First-principles data

* beta-Si3N4 (space group P6_3/m, no. 176), Mg_Si-Hf_Si, charge -2, C1 but nearly Cs symmetry, local vibrational mode: the 2nd highest of 4, mostly of atoms other than the defect's Mg: r2SCAN harmonic wavenumber 1202 cm-1
* amorphous InGaZnO4 quenched at 3 K/ps, Ga atom (bonded to 4 O; 2.71 Å from the defect) at interstitial H (charge -1; as H on metal; nearest metals Zn at 1.5 Å, Ga at 2.5 Å, Ga at 2.7 Å, In at 2.9 Å and Ga at 3.0 Å): r2SCAN (remark: not checked against measurements; a learned potential made the glass; usually not the lowest form at this charge; includes a lasting rearrangement of the glass; without the cell's charged background, about 0.2 eV higher per unit of positive charge; with the core hole its sign may differ) initial-state Ga 1s core-level binding energy shift relative to the Ga average in the defect-free film 0.20 eV, Ga 1s BE shift (initial state only, same atom, defective minus pristine) 0.04 eV
* gaseous Sc(dmp)3, dmp: 3-dimethylaminopropyl: PBE0-D3(BJ) shortest Sc-C distance, centre to ligand 2.268 angstrom, r_max(Sc–C), central atom to ligand 2.291 angstrom, shortest Sc-N distance, centre to ligand 2.451 angstrom, r_max(Sc–N), central atom to ligand 2.678 angstrom, intrinsic atomic orbital partial charge on the central scandium 1.33 e, Bader charge of the central Sc atom 1.95 e
* M-phase (P21/c) ZrO2 (010) film with 6 layers of metal ions and vacuum on both sides, in-plane lattice: relaxed, reference area: as cut, surfaces: bare: one-shot HSE06 on r²SCAN+rVV10 orbitals and geometries (remark: this method missed its lab check; the k-mesh can miss a band edge) depth of the bulk valence band maximum below the average of the two surface vacuum levels 8.79 eV
* bare (110) face of tungsten, reaction Hf(NMe2)4 → Hf(NMe2)3* + NMe2* (Hf(NMe2)4 = tetrakis(dimethylamido)hafnium) at a full inhibitor layer of butylamine (bound by BuNH2 → C4H10N* + ½ H2; 6.1 per nm²), in-plane cell area 1.48 nm², pressure of the gas 10 Pa: transition-state theory on rev-vdW-DF2//r²SCAN+rVV10 (remark: not checked against measurements; a surface atom is drawn up, over an unknown barrier; from a constrained structure, not a true saddle; with estimated vibrations) log10 of the forward rate constant from the adsorbed state (s⁻¹) at 250 °C -85.3
* reaction Rh(acac)3* → Rh(CH3C(O)CHC(CH2)O)(acac)2* + H* on Rh(111) precovered with 3.8 NH per nm², 1.57 nm² cell, acac: acetylacetonate: RPBE//rev-vdW-DF2 (remark: any barrier to entering the layer is left out) E_TS relative to the gas-phase reactant 3.09 eV
* HCO* → CO* + H* on Ni/Si-terminated NiSi(111): harmonic transition-state theory on rev-vdW-DF2 (remark: this method missed its lab check on barriers; a much lower path may exist) base-10 logarithm of the forward reaction rate constant in s⁻¹ at 200 °C 0.2, base-10 logarithm of the forward reaction rate constant in s⁻¹ at 300 °C 2.7, base-10 logarithm of the forward reaction rate constant in s⁻¹ at 400 °C 4.5, lg(k_rev/s⁻¹) at 300 °C, site-normalised, unit coverages 5.1
* gas-phase dissociation Zr(NMe2)(OH)⁻ → Zr(OH) + NMe2⁻: ωB97M-V//ωB97X-D3(BJ) (remark: not checked against measurements) ΔE of dissociation at 0 K 3.67 eV
* gas-phase dissociative ionization e⁻ + nBuOH → CH3CH2CH2CHOH + H⁺ + 2 e⁻, parent molecule: 1-butanol: r²SCAN-D4//ωB97X-D3(BJ) reaction threshold energy from thermochemistry at 0 K 17.37 eV
* gaseous SiH3(OAc), name: (acetato)silane: r²SCAN-D4//ωB97X-D3(BJ) (remark: not checked against measurements) vertical IP 10.39 eV, adiabatic IP (cation fragments into a weakly bound complex) 9.72 eV
* reaction SiH2F2* → SiHF2* + H* on PtSi(011): non-spin-polarized r²SCAN+rVV10//rev-vdW-DF2 in VASP (remark: the same calculation in rev-vdW-DF2 missed its lab check; these minima needn't be the lowest) forward barrier height from the neighboring reactant-side minimum to the saddle point 0.225 eV, intrinsic reverse barrier from the local minimum adjoining the transition state on the product side 1.821 eV
* PH⁻ + Br dissociation channel of isolated PHBr⁻: ωB97M-V//ωB97X-D3(BJ) (remark: not checked against measurements) ΔE of dissociation at 0 K 3.30 eV
* substitutional O at a top-layer Ni site of the Ni-terminated δ-Ni2Si(100) surface, axis convention b < a < c, O relaxes away from the substitutional site: rev-vdW-DF2 (remark: this method missed its lab check on pure metals; the clean slab may be magnetic) E_sub (O vs. H2O(g) − H2(g), Ni vs. FM solid Ni) 0.36 eV
* RuAl (space group Pm-3m, no. 221), W in solid solution, rich limits from the elemental reference phases or the onset of spontaneous vacancy formation, neglecting secondary compound phases: RPBE on r²SCAN geometries (remark: the same calculation in r2SCAN missed its lab check; this route is in doubt) activation energy for Ru-vacancy-mediated diffusion at equilibrium under Ru-rich conditions, referenced to the most stable site 5.71 eV, activation energy for Al-vacancy-mediated diffusion at equilibrium under Ru-rich conditions, referenced to the most stable site 6.50 eV, activation energy for Ru-vacancy-mediated diffusion at equilibrium under Al-rich conditions, referenced to the most stable site 2.12 eV, activation energy for Al-vacancy-mediated diffusion at equilibrium under Al-rich conditions, referenced to the most stable site 7.98 eV
* decomposition of adsorbed MoO2(HBr)(NH)Br to adsorbed MoO2(NH)Br and HBr over the Mo/N-terminated (001) surface of β-Mo2N: rev-vdW-DF2 (remark: this method puts whole depositions too far uphill; the program warned about an electronic state) reaction energy for separately adsorbed reactants and products -0.30 eV
* reaction Mo(CH2CHCH2)Cp(CO)2(g) + 9 H2O2(g) → Mo(s) + 10 CO2(g) + 14 H2(g): CCSD(T) with measured sublimation enthalpies reaction enthalpy at 298 K -26.41 eV
* aluminum-doped Si3Ge (P-4m2) with [Al_Ge] = 1.5×10²¹ cm⁻³ (12.5% of that sublattice), ordered alloy, neutral dopants in a periodic supercell, undoped r2SCAN lattice parameters, without SOC: r2SCAN (remark: the same calculation in HSE06 missed its lab check) m*_opt (holes) 0.383 m_e, unscreened plasma frequency 2.33 eV
* polar o-phase of Hf0.5Zr0.5O2 (Pca2₁), (111) film, +3% biaxial strain, Hf16Zr16O64 SQS cell, homogeneous polarization switching via Pbcm with O crossing the cation planes: r²SCAN+rVV10 (remark: not checked against measurements) polarization switching barrier 175.8 meV per formula unit, c-axis spontaneous polarization, half the polarization change on switching 74.4 μC cm⁻², projection of the spontaneous electric polarisation onto the film normal 41.9 μC cm⁻²
* H at the fcc Ir Σ9 (221)[1-10] symmetric tilt GB, 0.89 nm² per solute atom: r2SCAN (remark: not checked against measurements) solute energy at the most stable free-surface site on either side of the fracture, relative to interstitial solution in bulk Ir (negative = segregates) -1.69 eV
* alpha-Al2O3, Hf_Al defect, μ_tot(q = +1) = 0 μB, μ_tot(q = 0) = 1 μB: DD-r²SCAN + one-dimensional multiphonon theory with HSE06 coupling (remark: from an extrapolated curve; such values missed their lab check badly, and real capture can be far faster) σ_n (direct multiphonon, 300 K, q = +1) 4.2e-16 cm²
* cerium-doped Hf0.5Zr0.5O2 in the polar Pca2_1 phase, Ce on 6.25% of cation sites, film orientation (001), biaxial strain -2%, one Hf15Zr15Ce2O64 SQS, switching path: uniform, polar ↔ spacer layer swap: r²SCAN+rVV10 (remark: not checked against measurements) polarization switching barrier 52.1 meV per formula unit, total energy change on polarization reversal with the dopant configuration frozen -0.6 meV per formula unit, c-axis spontaneous polarization, half the polarization change on switching 57.4 μC cm⁻²
* gas-phase ion-pair process e⁻ + Sb(NH2)2 → Sb(NH2)⁺ + NH2⁻ + e⁻: B2GP-PLYP-D3(BJ)//ωB97X-D3(BJ) (remark: not checked against measurements) reaction threshold energy from thermochemistry at 0 K 9.20 eV
* Al (space group Fm-3m, no. 225), cleavage along a (111) plane doped with Cu at Al sites, 1 Cu per 4 primitive in-plane unit cells (planar density 3.63 × 10¹⁴ cm⁻²), electrically neutral cell, fracture plane between layers initially 2.30 Å apart: r²SCAN+rVV10 on r²SCAN geometries (remark: the same calculation in r2SCAN missed its lab check) E_seg per Cu atom (bulk → relaxed cleavage surface, negative values weaken cohesion) 0.08 eV, relative change in relaxed W_sep vs. the pure crystal 2.1 %
* amorphous indium gallium zinc oxide with an atomic ratio of In:Ga:Zn = 3:1:2, O atom (bonded to 1 Ga and 2 Zn; 2.77 Å from the defect) at an O vacancy holding one H (charge +1; as H on metal; the missing O was bonded to 2 In and 2 Zn; nearest metals Zn at 1.9 Å, In at 2.1 Å, In at 2.9 Å, Zn at 3.1 Å and Ga at 3.1 Å): r2SCAN (remark: not checked against measurements; a learned potential made the glass; without the cell's charged background, about 0.2 eV higher per unit of positive charge; with the core hole its sign may differ) initial-state O 1s core-level binding energy shift relative to the O average in the defect-free film 0.30 eV, O 1s BE shift (initial state only, same atom, defective minus pristine) -0.04 eV